Calculated properties

Sn₃HfO₈ [C2/m, #12]; PBEsol; calculated minimum direct band gap: 1.638 eV
ZrSi₂O₆ [C222, #21], at 3 GPa; PBE; calculated minimum direct band gap: 5.411 eV
InGaNb2S4Se4, sheet; HSE06; calculated minimum direct band gap: 0.684 eV
ordered Sn₀.₂₅Ge₀.₇₅O₂ [Cmmm, #65], -1.5% uniaxial strain along [001]; r²SCAN+D3(BJ); calculated minimum direct band gap: 2.144 eV